Computed values

When atomic carbon adsorbed on ruthenium (0001) with oxygen preadsorbed at 3.9 atoms/nm² (slab area 1.02 × 10⁻¹⁴ cm² per cell) is calculated with rev-vdW-DF2 (remark: this method missed its lab check on clean surfaces), the energy of formation from CH4(g) and H2(g) is 1.84 eV and the change in adsorbate binding energy from the clean surface (positive = weakened, negative = strengthened) is 0.74 eV.

When Co(CO)3 on Si-terminated CoSi2(111) is calculated with rev-vdW-DF2 (remark: this method missed its lab check; some starts fell apart, so it may be short-lived), the ΔEf [Co(s), CH4(g), H2O(g), H2(g) reference] is 4.41 eV.

When the MoCl2 adsorbate on the mixed molybdenum/nitrogen termination of beta-Mo2N(001) is calculated with optB88-vdW//rev-vdW-DF2 (remark: the same calculation in rev-vdW-DF2 missed its lab check), the formation energy, ΔE_form, using solid Mo, HCl gas and H2 gas as references is -2.85 eV.

We ran RPBE//rev-vdW-DF2 on TaH2Cp adsorbed on N-terminated ε-TaN(10-11) (remark: the same calculation in rev-vdW-DF2 missed its lab check) and found that its formation energy, ΔE_form, using solid Ta, CH4 gas and H2 gas as references is 3.71 eV.